Calculated properties

ZnSiAs2 (R3m), -1% biaxial strain in the (11-20) plane by PET-MAD-S 1.6 (machine-learned potential) → frequency of the lowest Γ-point optical mode (negative values denote imaginary frequencies) 63.66 cm-1